{"formula": "one substitutional rhodium atom on the titanium sublattice 4.6 Å beneath the Si/Ti-terminated (131) facet of TiSi2 in the C54 structure", "case": "crystal axes a, b, c in order of increasing length", "xc": "rev-vdW-DF2", "Rh height above the topmost atoms of the clean surface [Å]": -4.61, "Rh displacement from the ideal lattice site [Å]": 0.02, "distance from the rhodium atom to its nearest silicon neighbor [Å]": 2.53, "Bader effective charge of Rh [e]": -0.76, "maximum relaxation distance of any host atom [Å]": 0.21}